Calculated properties

NaTlS in #156 by SCAN+rVV10 -> hole mass (harmonic mean over directions) 0.741 m_e
AlAsO4 in #65 by r2SCAN -> hole mass (harmonic mean over directions) 1.269 m_e, energy relative to the I-4 structure -25.14 meV/atom
NaAlSnTeSe3 in #1 by PBEsol -> hole mass (harmonic mean over directions) 1.473 m_e, shear modulus (Hill average) 7.98 GPa, Young's modulus (Hill average) 20.79 GPa, highest zone-centre vibration of the computed cell 374.7 cm⁻¹, energy of mixing from NaAlSnSe4 and NaAlSnTe4 in the I-4 structure 1.025 meV/atom, Poisson's ratio (Hill average) 0.302
Tl2LiYI6 in Fm-3m by PBEsol (remark: doubtful) -> hole mass (harmonic mean over directions) 0.878 m_e
Sc2Bi3Sb3S12 in #146 by r2SCAN -> hole mass (harmonic mean over directions) 1.128 m_e, highest zone-centre vibration of the computed cell 365.0 cm⁻¹, energy of mixing from ScBi3S6 and ScSb3S6 in the R-3 structure 2.123 meV/atom
BaPb3Te4 in #65 by r2SCAN (remark: doubtful) -> hole mass (harmonic mean over directions) 0.184 m_e
ZrAuGa in #216 by r2SCAN (remark: doubtful) -> hole mass (harmonic mean over directions) 0.557 m_e
lithium niobate-type MgTiO3 by LDA -> hole mass (harmonic mean over directions) 1.740 m_e